Task: estimate the DFT (LDA) result for Mn<sub>2</sub>SbBr (R3m) (on the lattice of Mn2AsBr).
Answer: net magnetization 0.04 Bohr magnetons per atom